Computed values

| Formula | Symmetry | System | Functional | Valence band maximum below the vacuum level [eV] |
|---|---|---|---|---|
| Ga4Sb3As(101) surface | I-42m, #121 | outermost layer half a layer of As, subsurface Ga, from the bulk band edges | r²SCAN+rVV10 | 4.7 |
| Ba4Ta2O9(0001) surface | P6_3/m, #176 | outermost layer half a layer of Ba, subsurface 3 O, from the bulk band edges | r²SCAN | 3.6 |
| ZnBeSe2(001) surface | P-4m2, #115 | outermost layer half a layer of Be, subsurface Se, from the bulk band edges | HSE | 6.0 |
| SrAg2SnSe2S2(001) surface | C2, #5 | outermost layer half a layer of Sr, subsurface Se, Ag and SnS, from the bulk band edges | r²SCAN+rVV10 | 3.6 |